{"compound": "HfZr3Si4", "space_group": "Pm", "method": "LDA", "calculated band gap E_g [eV]": 0.00}
{"compound": "m-hafnia (001) surface", "system": "7.8 Å thick film", "method": "PW91", "calculated band gap E_g [eV]": 4.24, "observed": "bulk HfO2 (monoclinic, P21/c): band gap 6.0 eV (approximate)"}